{"compound": "hydroxylated monoclinic HfO2(-111), with 2.3 terminal OH, 2.3 bridging OH and 2.3 H2O per nm²", "system": "N atom (bonded to 2 C and Hf; N-C 1.44 to 1.46 Å, N-Hf 2.04 Å) of intact adsorbed Hf(NMe2)4, coverage 0.76 per nm²", "method": "PBEsol ΔSCF on r2SCAN+rVV10 geometries", "remark": "not checked against measurements; at best metastable, as a reacted form is lower; a bond of the surface opens", "ΔE_B(N 1s) vs. N bonded to 2 C and 1 Hf in Hf(NMe2)4(g) [eV]": -0.60}